Calculated properties

unsupported (0001) slab of corundum-type α-Al2O3 (space group R-3c) containing 7 cation layers, hkl referred to a 4.8×4.8×13.0 Å cell, p(2×2) surface cell, clean surfaces, 1 Sc substituting Al per 78 Å², dopants at the film centre / r2SCAN+rVV10 (remark: not checked against measurements) / average change in bond vectors upon doping, cation layer 1 counted inward from the surface, mean over both sides: 0.01 Å / average change in bond vectors upon doping, cation layer 2 counted inward from the surface, mean over both sides: 0.01 Å / average change in bond vectors upon doping, cation layer 3 counted inward from the surface, mean over both sides: 0.03 Å / average change in bond vectors upon doping, cation layer 4 counted inward from the surface, mean over both sides: 0.05 Å
unsupported 6-cation-layer HfO2 (101) slab cleaved from the tetragonal P42/nmc phase, hkl for a 3.6 × 3.6 × 5.2 Å cell, bare, 2 × (Hf → Lu) and 1 V_O per 45 Å² cell, dopants mid-slab / r2SCAN+rVV10 (remark: not checked against measurements; includes the doped film's leaving its phase) / average change in bond vectors upon doping, cation layer 1 counted inward from the surface, mean over both sides: 0.43 Å / average change in bond vectors upon doping, cation layer 2 counted inward from the surface, mean over both sides: 0.43 Å / average change in bond vectors upon doping, cation layer 3 counted inward from the surface, mean over both sides: 0.50 Å
m-Hf0.5Zr0.5O2 (001) slab in vacuum (P21/c, 6 cation layers), Hf–Zr plane-alternated film, 2×1 periodicity, bare, 1 Ca_Hf and 1 V_O per cell of area 53 Å², dopants in the middle layers / r2SCAN+rVV10 (remark: not checked against measurements) / average bond-vector distortion on doping, cation layer 1 counted from the higher-vacuum-level face of the undoped film: 0.25 Å / average bond-vector distortion on doping, cation layer 2 counted from the higher-vacuum-level face of the undoped film: 0.32 Å / average bond-vector distortion on doping, cation layer 3 counted from the higher-vacuum-level face of the undoped film: 0.44 Å / average bond-vector distortion on doping, cation layer 4 counted from the higher-vacuum-level face of the undoped film: 0.27 Å / average bond-vector distortion on doping, cation layer 5 counted from the higher-vacuum-level face of the undoped film: 0.12 Å / average bond-vector distortion on doping, cation layer 6 counted from the higher-vacuum-level face of the undoped film: 0.07 Å